Task: estimate the a learned potential, Reuss's bound at 300 K, on a structure that the potential relaxed and DFT didn't result for monoclinic BiPtRhIrO6 (P2/m, No. 10).
Answer: bulk modulus in the Reuss approximation at room temperature computed with a machine-learned force field 214.8 GPa

Q: What does a learned potential, Reuss's bound at 300 K, on a structure that the potential relaxed and DFT didn't give for hexagonal Ti3V2MoB12 (P6/mmm, No. 191)?
A: The bulk modulus in the Reuss approximation at room temperature computed with a machine-learned force field is 261.7 GPa.